First-principles data

When VInF3 (space group Pm-3m) is calculated with PBE0, the bulk elastic modulus is 74 GPa.